Formula	Space group	Method	Result	experimental value
NaCa2GaCl6	R3	r2SCAN+rVV10 shifted to the HSE06 gap	refractive index at long wavelengths 1.75; electronic permittivity 3.05; refractive index at 589 nm 1.78; birefringence at long wavelengths 0.020; birefringence at 589 nm 0.021; Abbe number 29	-
NiC4O4·6H2O	P21/c	r2SCAN+U+rVV10 shifted to the HSE06 gap	refractive index at long wavelengths 1.63; electronic permittivity 2.66; refractive index at 589 nm 1.66; birefringence at long wavelengths 0.213; birefringence at 589 nm 0.235; Abbe number 37	-
NaBiSi2O6	C2/c, #15	r2SCAN shifted to the HSE06 gap	refractive index at long wavelengths 1.80; electronic permittivity 3.24; refractive index at 589 nm 1.83; birefringence at long wavelengths 0.085; birefringence at 589 nm 0.092; Abbe number 40	-
PbCuScS3	Cmcm	r2SCAN shifted to the HSE06 gap	refractive index at long wavelengths 2.99; electronic permittivity 8.94; refractive index at 589 nm 3.34; birefringence at long wavelengths 0.077; birefringence at 589 nm 0.118; onset of direct absorption at 1 per μm 2.48 eV	-
Rb4TlZn3F12	Im-3m, #229	r2SCAN shifted to the HSE06 gap	refractive index at long wavelengths 1.87; electronic permittivity 3.48; refractive index at 589 nm 1.34; onset of direct absorption at 1 per μm 1.41 eV; calculated onset above band gap 0.00 eV; onset of direct absorption at 10 per μm 1.41 eV	-
wurtzite beryllium sulfide	-	r2SCAN shifted to the HSE06 gap	refractive index at long wavelengths 2.22; electronic permittivity 4.93; refractive index at 589 nm 2.27; birefringence at long wavelengths 0.020; birefringence at 589 nm 0.023; Abbe number 33	-
Li3CeBi2Se6	C2/m, #12	r2SCAN shifted to the HSE06 gap	refractive index at long wavelengths 2.71; electronic permittivity 7.36; refractive index at 589 nm 2.89; birefringence at long wavelengths 0.093; birefringence at 589 nm 0.116; onset of direct absorption at 1 per μm 3.73 eV	-
BaBi7Ti6O24	P1	r2SCAN shifted to the HSE06 gap	refractive index at long wavelengths 2.48; electronic permittivity 6.16; refractive index at 589 nm 2.57; birefringence at long wavelengths 0.137; birefringence at 589 nm 0.152; onset of direct absorption at 1 per μm 1.32 eV	-
SrAg2GeO4	I222, #23	r2SCAN shifted to the HSE06 gap	refractive index at long wavelengths 2.04; electronic permittivity 4.15; refractive index at 589 nm 2.13; birefringence at long wavelengths 0.034; birefringence at 589 nm 0.076; onset of direct absorption at 1 per μm 2.43 eV	-
ordered Rb1.5Li0.5S	Ibam, #72	r2SCAN+rVV10 shifted to the HSE06 gap	refractive index at long wavelengths 1.86; electronic permittivity 3.48; refractive index at 589 nm 1.94; birefringence at long wavelengths 0.058; birefringence at 589 nm 0.082; Abbe number 13	-
ZnFeVO4	C2/m, #12	r2SCAN+U shifted to the HSE06 gap	refractive index at long wavelengths 2.26; electronic permittivity 5.10; refractive index at 589 nm 2.65; birefringence at long wavelengths 0.120; birefringence at 589 nm 0.352; onset of direct absorption at 1 per μm 1.85 eV	-
AgSnSeF	P4/nmm, #129	r2SCAN shifted to the HSE06 gap	refractive index at long wavelengths 3.12; electronic permittivity 9.72; refractive index at 589 nm 4.49; birefringence at long wavelengths 0.413; birefringence at 589 nm 1.787; onset of direct absorption at 1 per μm 1.99 eV	-
C12H20	P-1, #2	r2SCAN+rVV10 shifted to the HSE06 gap	refractive index at long wavelengths 1.68; electronic permittivity 2.82; refractive index at 589 nm 1.70; birefringence at long wavelengths 0.135; birefringence at 589 nm 0.154; Abbe number 45	-
YScSe3	Pnma, #62	r2SCAN shifted to the HSE06 gap	refractive index at long wavelengths 2.79; electronic permittivity 7.80; refractive index at 589 nm 3.13; birefringence at long wavelengths 0.078; birefringence at 589 nm 0.126; onset of direct absorption at 1 per μm 2.52 eV	-
SrTiO3	R-3c	r2SCAN shifted to the HSE06 gap	refractive index at long wavelengths 2.23; electronic permittivity 4.97; refractive index at 589 nm 2.32; birefringence at long wavelengths 0.003; birefringence at 589 nm 0.003; Abbe number 18	SrTiO3 (cubic, Pm-3m): refractive index 2.409 (at 589 nm, synthetic); SrTiO3 (perovskite, Pm-3m): electronic permittivity 5.2; SrTiO3 (phase not stated): size of the birefringence 0.001 (single crystal, 99% 18O-substituted, ferroelectric, approximate low-temperature maximum, zero field, rotating analyzer)
K2Na4BiSb	P-6m2, #187	r2SCAN shifted to the HSE06 gap + spin-orbit coupling	refractive index at long wavelengths 3.44; electronic permittivity 11.9; refractive index at 589 nm 3.25; birefringence at long wavelengths 0.338; birefringence at 589 nm 0.537; onset of direct absorption at 1 per μm 0.31 eV	-
Rb2NaIrH6	Fm-3m, #225	r2SCAN shifted to the HSE06 gap	refractive index at long wavelengths 1.84; electronic permittivity 3.40; refractive index at 589 nm 1.89; Abbe number 25; onset of direct absorption at 1 per μm 4.66 eV; calculated onset above band gap 1.09 eV	-
CuInI4	I-4, #82	r2SCAN+rVV10 shifted to the HSE06 gap	refractive index at long wavelengths 2.21; electronic permittivity 4.87; refractive index at 589 nm 2.38; birefringence at long wavelengths 0.031; birefringence at 589 nm 0.065; onset of direct absorption at 1 per μm 2.45 eV	-
CsPCl4	C2/m, #12	r2SCAN+rVV10 shifted to the HSE06 gap	refractive index at long wavelengths 1.75; electronic permittivity 3.06; refractive index at 589 nm 1.79; birefringence at long wavelengths 0.075; birefringence at 589 nm 0.089; Abbe number 24	-
C24H34O2S2	P-1, #2	r2SCAN+rVV10 shifted to the HSE06 gap	refractive index at long wavelengths 1.74; electronic permittivity 3.03; refractive index at 589 nm 1.79; birefringence at long wavelengths 0.285; birefringence at 589 nm 0.351; Abbe number 19	-
Gd(TeO3)F	P21/m	r2SCAN shifted to the HSE06 gap	refractive index at long wavelengths 1.78; electronic permittivity 3.17; refractive index at 589 nm 1.81; birefringence at long wavelengths 0.166; birefringence at 589 nm 0.183; Abbe number 33	-
Nd(HF)(BF4)2F	P21/m	r2SCAN shifted to the HSE06 gap	refractive index at long wavelengths 1.40; electronic permittivity 1.95; refractive index at 589 nm 1.40; birefringence at long wavelengths 0.008; birefringence at 589 nm 0.009; Abbe number 120	-
K2HgPo	Fm-3m, #225	r2SCAN shifted to the HSE06 gap + spin-orbit coupling	refractive index at long wavelengths 2.88; electronic permittivity 8.27; refractive index at 589 nm 3.80; onset of direct absorption at 1 per μm 1.45 eV; calculated onset above band gap 0.00 eV; onset of direct absorption at 10 per μm 1.77 eV	-
SrZr4(AsO4)6	R-3	r2SCAN shifted to the HSE06 gap	refractive index at long wavelengths 1.71; electronic permittivity 2.91; refractive index at 589 nm 1.73; birefringence at long wavelengths 0.010; birefringence at 589 nm 0.010; Abbe number 46	-
Pb3(SeO3)2I2	C2/c, #15	r2SCAN shifted to the HSE06 gap + spin-orbit coupling	refractive index at long wavelengths 2.28; electronic permittivity 5.20; refractive index at 589 nm 2.42; birefringence at long wavelengths 0.235; birefringence at 589 nm 0.320; Abbe number 11	-
CdAl2Br6Cl2	P-3	r2SCAN+rVV10 shifted to the HSE06 gap	refractive index at long wavelengths 1.78; electronic permittivity 3.18; refractive index at 589 nm 1.82; birefringence at long wavelengths 0.027; birefringence at 589 nm 0.030; Abbe number 29	-
Pm5Re2O12	C2/m, #12	r2SCAN shifted to the HSE06 gap	refractive index at long wavelengths 2.47; electronic permittivity 6.12; refractive index at 589 nm 2.21; birefringence at long wavelengths 0.895; birefringence at 589 nm 0.166; onset of direct absorption at 1 per μm 1.31 eV	-
AgBiO2	P21/m	r2SCAN+rVV10 shifted to the HSE06 gap	refractive index at long wavelengths 2.40; electronic permittivity 5.77; refractive index at 589 nm 2.56; birefringence at long wavelengths 0.156; birefringence at 589 nm 0.216; onset of direct absorption at 1 per μm 2.88 eV	-
Mg3Ga2Br8	C2/m, #12	r2SCAN+rVV10 shifted to the HSE06 gap	refractive index at long wavelengths 1.95; electronic permittivity 3.80; refractive index at 589 nm 2.01; birefringence at long wavelengths 0.054; birefringence at 589 nm 0.063; Abbe number 21	-
C13H16O5	C2, #5	r2SCAN+rVV10 shifted to the HSE06 gap	refractive index at long wavelengths 1.66; electronic permittivity 2.74; refractive index at 589 nm 1.68; birefringence at long wavelengths 0.093; birefringence at 589 nm 0.103; Abbe number 41	-
C16H17CuNO4S	P-1, #2	r2SCAN+rVV10 shifted to the HSE06 gap	refractive index at long wavelengths 1.72; electronic permittivity 2.95; refractive index at 589 nm 1.75; birefringence at long wavelengths 0.169; birefringence at 589 nm 0.182; Abbe number 28	-
ordered Na2.5Li1.5TiS4	C2/c, #15	r2SCAN shifted to the HSE06 gap	refractive index at long wavelengths 2.12; electronic permittivity 4.48; refractive index at 589 nm 2.24; birefringence at long wavelengths 0.052; birefringence at 589 nm 0.068; Abbe number 12	-